Calculated properties

crystal & space group & theory & remark & result \\
\hline
Fm-3m Pt(111) on P63/mmc InGaO3(0001) & - & r2SCAN+rVV10 & this method failed a lab check: work of separation & work per unit area to separate the interface into two free surfaces 1.11 J/m2 \\
monoclinic tungsten oxide (W5O12) & P21, #4 & r2SCAN meta-GGA & - & mean atomic volume 11 Å³ per atom \\